{"formula": "(102)-oriented Ga₄GeSb₂Te surface", "sg": "I4̄2m, #121", "xc": "band alignment in G0W0 (on r²SCAN's bands)", "ionization energy (G0W0) [eV]": 5.26, "G0W0 electron affinity [eV]": 4.34, "CBM energy above the H⁺/H₂ redox level at pH 7 (G₀W₀) [eV]": -0.32, "O₂/H₂O redox energy at pH 7 relative to the G0W0 quasiparticle VBM [eV]": 0.00, "limiting driving force for water splitting at pH 7 on the most stable surface (G0W0) [eV]": -0.32}
{"formula": "(010)-oriented GeSe₂ surface", "sg": "Fdd2, #43", "case": "against: water", "xc": "band alignment in G0W0 (on r²SCAN's bands)", "remark": "about 0.4 eV more on a face of like energy", "ionization energy (G0W0) [eV]": 6.87, "G0W0 electron affinity [eV]": 3.94, "O₂/H₂O redox energy at pH 7 relative to the G0W0 quasiparticle VBM [eV]": 1.61}
{"formula": "(110)-oriented RaCa₃Ti₄O₁₂ surface", "sg": "I4mm, #107", "xc": "band alignment in G0W0 (on r²SCAN's bands)", "remark": "from the mean of two unlike faces; the crystal distorts in a learned potential", "ionization energy (G0W0) [eV]": 7.33, "G0W0 electron affinity [eV]": 3.14}
{"formula": "Tb2Ti2O7", "sg": "Fd-3m", "case": "(211) surface", "xc": "band alignment in G0W0 (on r²SCAN's bands)", "remark": "4f levels left out", "ionization energy (G0W0) [eV]": 7.68, "G0W0 electron affinity [eV]": 2.86}
{"formula": "(010)-oriented TmAgW₂O₈ surface", "sg": "P2/c, #13", "xc": "G₀W₀@r²SCAN, with the vacuum from r²SCAN", "remark": "4f levels left out", "ionization energy (G0W0) [eV]": 7.11, "G0W0 electron affinity [eV]": 3.69}
{"formula": "(110)-oriented Sr₂Ga₂O₅ surface", "sg": "Ima2, #46", "xc": "band alignment in G0W0 (on r²SCAN's bands)", "remark": "about 2.1 eV more on a face of like energy; the crystal distorts in a learned potential", "ionization energy (G0W0) [eV]": 5.76, "one-shot GW electron affinity at the most stable facet [eV]": 1.60}
{"formula": "BaCdSbF", "sg": "P4/nmm", "case": "(102) surface", "xc": "band alignment in G0W0 (on r²SCAN's bands)", "ionization energy (G0W0) [eV]": 4.23, "one-shot GW electron affinity at the most stable facet [eV]": 3.16}
{"formula": "(010)-oriented BiTaO₄ surface", "sg": "Pbcn, #60", "xc": "band alignment in G0W0 (on r²SCAN's bands)", "ionization energy (G0W0) [eV]": 6.86, "G0W0 electron affinity [eV]": 2.36}
{"formula": "(010)-oriented wurtz-kesterite Ag₂ZnSiS₄ surface", "case": "atoms: as cut", "xc": "band alignment in G0W0 (on r²SCAN's bands)", "ionization energy (G0W0) [eV]": 6.37, "G0W0 electron affinity [eV]": 3.24}
{"formula": "Ge3TeSe2", "sg": "P3m1", "case": "(11-20) surface", "xc": "band alignment in G0W0 (on r²SCAN's bands)", "remark": "a learned potential puts a cut that couldn't be used 0.06 J/m² lower", "ionization energy (G0W0) [eV]": 5.17, "one-shot GW electron affinity at the most stable facet [eV]": 4.41}
{"formula": "(001)-oriented ZrMo₂O₈ surface", "sg": "C2/c, #15", "xc": "band alignment in G0W0 (on r²SCAN's bands)", "remark": "about 0.8 eV more on a face of like energy", "ionization energy (G0W0) [eV]": 9.30, "one-shot GW electron affinity at the most stable facet [eV]": 4.51}
{"formula": "(0001)-oriented tetradymite Bi₂Te₂S surface", "xc": "band alignment in G0W0 (on r²SCAN's bands)", "ionization energy (G0W0) [eV]": 5.65, "one-shot GW electron affinity at the most stable facet [eV]": 4.92}
{"formula": "(131)-oriented Bi₂TeO₆ surface", "sg": "Cmce, #64", "xc": "band alignment in G0W0 (on r²SCAN's bands)", "remark": "about 1.7 eV less on a face of like energy; the crystal distorts in a learned potential", "ionization energy (G0W0) [eV]": 7.89, "G0W0 electron affinity [eV]": 4.65, "O₂/H₂O redox energy at pH 7 relative to the G0W0 quasiparticle VBM [eV]": 2.64}
{"formula": "(100)-oriented Pr₂O₂Te surface", "sg": "I4/mmm, #139", "xc": "G₀W₀@r²SCAN, with the vacuum from r²SCAN", "remark": "4f levels left out", "ionization energy (G0W0) [eV]": 4.69, "G0W0 electron affinity [eV]": 1.62}
{"formula": "(010)-oriented Ca₃Al₃N₅ surface", "sg": "P1̄, #2", "xc": "band alignment in G0W0 (on r²SCAN's bands)", "ionization energy (G0W0) [eV]": 5.26, "G0W0 electron affinity [eV]": 0.91}
{"formula": "(100)-oriented tetragonal Sr₂CaWO₆ surface", "xc": "band alignment in G0W0 (on r²SCAN's bands)", "remark": "about 0.5 eV less on a face of like energy; the crystal distorts in a learned potential", "ionization energy (G0W0) [eV]": 7.61, "G0W0 electron affinity [eV]": 2.49}